crystal	symmetry	case	theory	result
GdPt4In	F-43m	-	GGA-PBEsol	net moment 1.16 μB/atom
ZrSi2O6	C222	constrained to the GeSi2O6 lattice	mBJ	calculated band gap 6.43 eV
AlBP2	P-3m1	-	PBE+D3(BJ)	lattice constant a 3.250 Å; lattice constant c 12.48 Å; density 2.901 g/cm³; mean distance to the nearest neighbour 2.111 Å; shortest distance from B to its first shell of neighbours 1.932 Å; longest distance from B to its first shell of neighbours 1.932 Å
RuCo2NiSi8	Pmmm	-	optB86b-vdW	calculated band gap 0.00 eV